Calculated properties

We ran the study of a defect (r²SCAN+rVV10, against HSE06's band edges) on a substitutional phosphorus impurity at the sulfur site (PS) in Ag2CdSnSe2S2 [#5] and found that its ΔEf of the defect at midgap under optimal growth conditions for its formation is 1.64 eV.

When hydrogen in an interstitial position (H_i) in Cu2SiTe3 [#9] is calculated with the study of a defect (r²SCAN+rVV10, against HSE06's band edges), the ΔEf of the defect at midgap under optimal growth conditions for its formation is 1.01 eV.

We ran the study of a defect (r²SCAN, against HSE06's band edges, with one trapped carrier's self-interaction removed) on a substitutional lithium impurity at the zinc site (LiZn) in zinc titanium nitride (ZnTiN2) [#33] and found that its ΔEf of the defect at midgap under optimal growth conditions for its formation is 1.73 eV.

We ran the study of a defect (r²SCAN+rVV10, against HSE06's band edges) on a substitutional nickel impurity at the antimony site (NiSb) in ScSb3Te6 [#166] and found that its ΔEf of the defect at midgap under optimal growth conditions for its formation is 0.87 eV.

When interstitial P in CdO [Fm-3m] is calculated with the study of a defect (r²SCAN, against HSE06's band edges), the ΔEf of the defect at midgap under optimal growth conditions for its formation is -1.26 eV and the midgap interstitial formation energy E_form relative to the elemental phase is -4.49 eV.

When a substitutional boron impurity at the carbon site (BC) in ZnH2C4O4 [#15] is calculated with the study of a defect (r²SCAN, against HSE06's band edges, with one trapped carrier's self-interaction removed), the ΔEf of the defect at midgap under optimal growth conditions for its formation is 2.23 eV.

When Bi on S's site in Zn8Se7S [F-43m] is calculated with the study of a defect (r²SCAN, against HSE06's band edges), the ΔEf of the defect at midgap under optimal growth conditions for its formation is 1.51 eV and the E_form (lowest-energy defect site, midgap EF, growth conditions favouring the defect) is 1.51 eV.

We ran the study of a defect (r²SCAN+rVV10, against HSE06's band edges) on interstitial O in InAsSe3 [Cmc21] and found that its ΔEf of the defect at midgap under optimal growth conditions for its formation is 1.26 eV and its midgap interstitial formation energy E_form relative to the elemental phase is -0.79 eV.

We ran the study of a defect (r²SCAN, against HSE06's band edges) on a substitutional nickel impurity at the indium site (NiIn) in zincblende indium(III) phosphide and found that its ΔEf of the defect at midgap under optimal growth conditions for its formation is 1.90 eV.

When interstitial H in BeZnSi2P4 [I-4] is calculated with the study of a defect (r²SCAN, against HSE06's band edges), the ΔEf of the defect at midgap under optimal growth conditions for its formation is 1.76 eV.

We ran the study of a defect (r²SCAN, against HSE06's band edges) on beryllium in an interstitial position (Be_i) in Cd2OSe [#122] and found that its ΔEf of the defect at midgap under optimal growth conditions for its formation is 0.76 eV and its midgap interstitial formation energy E_form relative to the elemental phase is -2.68 eV.

When Na on Cd's site in β-CdP2 [P43212] is calculated with the study of a defect (r²SCAN, against HSE06's band edges), the ΔEf of the defect at midgap under optimal growth conditions for its formation is 0.85 eV.